First-principles data

wurtzite GaN (space group #186), Cd incorporated on the Ga sublattice neighboring interstitial Li, charge +1, spin 1/2, about Cs symmetry, nucleus: N with 4 Ga at 1.94 to 1.95 Å, 2.98 Å from the atom with the most spin, mean of 2 alike by PBEsol on HSE06 geometries => a_iso(¹⁴N) 1.42 MHz, axial part b of the ¹⁴N hyperfine interaction (A∥ = a_iso + 2b) 2.37 MHz, quadrupolar coupling constant CQ for nitrogen-14 0.26 MHz, net unpaired spin inside the atomic Voronoi polyhedron 0.045 electrons
c-BN, Mg incorporated on the B sublattice neighboring a B monovacancy, charge -1, spin 1/2, about C1 symmetry, nucleus: N with 4 B at 1.56 to 1.58 Å, 2.43 Å from the atom with the most spin by HSE06 (remark: the ground state is unsure) => a_iso(¹⁴N) 7.58 MHz, axial part b of the ¹⁴N hyperfine interaction (A∥ = a_iso + 2b) 2.72 MHz, quadrupolar coupling constant CQ for nitrogen-14 0.21 MHz, quadrupolar asymmetry parameter ηQ 0.17, net unpaired spin inside the atomic Voronoi polyhedron 0.042 electrons, l = 0 projected spin population in the atom's PAW sphere 0.003 electrons
wurtzite AlN (space group #186), Ag incorporated on the Al sublattice, charge -1, spin 1/2, about C3v symmetry, nucleus: N with 4 Al at 1.88 to 1.91 Å, 2.9 Å from the atom with the most spin, mean of 3 alike by DD-PBE0 on HSE06 geometries => a_iso(¹⁴N) 2.45 MHz, axial part b of the ¹⁴N hyperfine interaction (A∥ = a_iso + 2b) 1.07 MHz, quadrupolar coupling constant CQ for nitrogen-14 0.09 MHz, net unpaired spin inside the atomic Voronoi polyhedron 0.018 electrons
β-Si3N4 (space group #176), Si-on-N antisite neighboring a Si-on-N antisite, charge +1, spin 1/2, on the N site with 3 Si at a mean 1.73 Å and the N site with 3 Si at a mean 1.73 Å, about C3 symmetry, nucleus: N with 3 Si at 1.72 to 1.74 Å, 3.15 Å from the atom with the most spin, mean of 6 alike by r²SCAN on HSE06 geometries (remark: this charge is never the stable one; in a test radical the isotropic part was over 25% off the all-electron value) => a_iso(¹⁴N) 2.19 MHz, axial part b of the ¹⁴N hyperfine interaction (A∥ = a_iso + 2b) 1.02 MHz
monoclinic HfO2 (space group P21/c), N on O's site next to Ti on Hf's site, charge +2, spin 1/2, on the O site with 3 Hf at a mean 2.08 Å, about C1 symmetry, nucleus: N with 1 O at 1.37 Å, 1 Ti at 2.01 Å and 1 Hf at 2.34 Å, part of the defect and with the most spin by PBEsol on HSE06 geometries => a_iso(¹⁴N) 21.2 MHz, axial part b of the ¹⁴N hyperfine interaction (A∥ = a_iso + 2b) 35.9 MHz, quadrupolar coupling constant CQ for nitrogen-14 -5.42 MHz, net unpaired spin inside the atomic Voronoi polyhedron 0.705 electrons
HfSiO4 (space group I41/amd), N on O's site next to P on Si's site, charge -1, spin 1/2, about C1 symmetry, nucleus: N with 1 P at 1.56 Å and 2 Hf at 2.10 to 2.20 Å, part of the defect, 4.35 Å from the atom with the most spin by PBEsol on HSE06 geometries (remark: this charge is never the stable one; not a gapped ground state in this method) => a_iso(¹⁴N) 0.98 MHz, axial part b of the ¹⁴N hyperfine interaction (A∥ = a_iso + 2b) 0.06 MHz, quadrupolar coupling constant CQ for nitrogen-14 1.41 MHz, net unpaired spin inside the atomic Voronoi polyhedron 0.002 electrons
Si2N2O (space group #36), B incorporated on the Si sublattice neighboring a N-on-O antisite, charge 0, spin 1, about C1 symmetry, nucleus: N with 1 B at 1.55 Å and 2 Si at 1.72 to 1.73 Å, 2.53 Å from the atom with the most spin by r²SCAN on HSE06 geometries (remark: in a test radical the isotropic part was over 25% off the all-electron value) => a_iso(¹⁴N) 2.77 MHz, axial part b of the ¹⁴N hyperfine interaction (A∥ = a_iso + 2b) 2.17 MHz
C-type Y2O3, Ca incorporated on the Y sublattice neighboring N incorporated on the O sublattice, charge +1, spin 1/2, on the Y site with 6 O at a mean 2.28 Å, about C1 symmetry, nucleus: N with 1 O at 1.39 Å, 1 Ca at 2.36 Å and 2 Y at 2.45 to 2.61 Å, part of the defect and with the most spin by PBEsol on HSE06 geometries => a_iso(¹⁴N) 14.5 MHz, axial part b of the ¹⁴N hyperfine interaction (A∥ = a_iso + 2b) 31.1 MHz, quadrupolar coupling constant CQ for nitrogen-14 -6.94 MHz, net unpaired spin inside the atomic Voronoi polyhedron 0.651 electrons